Computed values

We ran GGA-PBE on a 2D sheet of HgSnTeSe (in-plane uniaxial ε = -1.5%, ⊥ shortest lattice translation) and found that its in-plane strain perpendicular to the loading direction is 0.810 %.